B3LYP-D4/C-PCM run on third transition state in the aqueous cleavage of the Si-O bond of SiF-O at a corner of the cage Si4O6, whose other corners bear H (a cluster model of SiO2) by water (helped by H3PO4), 3 further explicit waters, etchant at 1 mol/L, associative path; at this point: Si-O breaks and H transfer finished: silicon–oxygen separation along the bond to the leaving group = 2.038 Å, imaginary frequency magnitude = 530 1/cm
B3LYP-D4/C-PCM run on the fourth transition state in the aqueous cleavage of the Si-O bond of SiF3-OGa(OH)2(H2O) (a cluster model of a silicate of Ga) by HF with H3O⁺, 3 further explicit waters, etchant at 1 mol/L, its parts already together, associative path; at this point: Si-O breaks finished: silicon–oxygen separation along the bond to the leaving group = 2.876 Å, imaginary frequency magnitude = 80 1/cm
B3LYP-D4/C-PCM run on the first transition state in the aqueous cleavage of the Si-O bond of Si(OH)3-OAl(OH)2(H2O) (a cluster model of a silicate of Al) by water (helped by H3PO4), 3 further explicit waters, etchant at 1 mol/L, associative path; at this point: Si-O forms and H transfer finished: silicon–oxygen separation along the bond to the leaving group = 1.717 Å, imaginary frequency magnitude = 114 1/cm, d(Si–O) of the forming bond = 2.260 Å, angle θ between the incipient bond and the bond to the leaving group (LG) = 177 degrees
B3LYP-D4/C-PCM run on the second transition state in the aqueous cleavage of the Si-O bond of SiH(SiH3)2-OH (a cluster model of silicon) by OH⁻, 3 further explicit waters, etchant at 1 mol/L, associative path; at this point: Si-O breaks and H transfer finished: silicon–oxygen separation along the bond to the leaving group = 2.503 Å, imaginary frequency magnitude = 63 1/cm